| formula | theory | remark | minimum energy thermochemically required for the reaction at 0 K [eV] |
|---|---|---|---|
| gas-phase dissociative electron attachment e⁻ + SiCl2(NEtMe) → SiCl2⁻ + NEtMe | B2GP-PLYP-D3(BJ)//ωB97X-D3(BJ) | not checked against measurements | 1.15 |
| process GeH3(OH)(g) + e⁻ → GeH2(OH)(g) + H⁺(g) + 2e⁻ | ωB97M-V//ωB97X-D3(BJ) | not checked against measurements | 16.93 |
| gas-phase dissociative ionization e⁻ + Si(OMe)3(OAc) → Si(OMe)3 + OAc⁺ (rearranged) + 2 e⁻ | B2GP-PLYP-D3(BJ)//ωB97X-D3(BJ) | not checked against measurements | 13.00 |
| dissociative attachment process e + GaCl2 → Cl⁻ + GaCl in the gas phase | r²SCAN-D4//ωB97X-D3(BJ) | not checked against measurements | -1.33 |
| gas-phase ion-pair formation e⁻ + WF5(NHtBu) → WF5⁻ + NHtBu⁺ (rearranged) + e⁻ | ωB97M-V//ωB97X-D3(BJ) | not checked against measurements | 5.71 |
| gas-phase dissociative electron attachment e⁻ + SnMe3(SiMe3) → SnMe2(SiMe3) + CH3⁻ | PBE0-D3(BJ)//ωB97X-D3(BJ) | not checked against measurements | 2.86 |
| the gas-phase dissociative ionization e⁻ + AlCl2(NH3) → AlCl2⁺ + NH3 + 2 e⁻ | ωB97M-V//ωB97X-D3(BJ) | not checked against measurements | 8.85 |
| gas-phase dissociative ionization e⁻ + Si(nPr)(OMe)3 → Si(nPr)(OMe)2⁺ + OCH3 + 2 e⁻ | ωB97M-V//ωB97X-D3(BJ) | not checked against measurements | 10.89 |
| the gas-phase dissociative ionization e⁻ + ZrCl4(OH2) → ZrCl3(OH2)⁺ + Cl + 2 e⁻ | ωB97M-V//ωB97X-D3(BJ) | not checked against measurements | 11.17 |
| the gas-phase dissociative ionization e⁻ + GaH2 → GaH + H⁺ + 2 e⁻ | r²SCAN-D4//ωB97X-D3(BJ) | not checked against measurements | 15.45 |
| dissociative attachment process e + GeBrI → I⁻ + GeBr in the gas phase | PBE0-D3(BJ)//ωB97X-D3(BJ) | not checked against measurements | -0.17 |
| electron-impact ion-pair formation from gas-phase LaO(OH) yielding LaO⁺ and OH⁻ | B2GP-PLYP-D3(BJ)//ωB97X-D3(BJ) | not checked against measurements | 8.23 |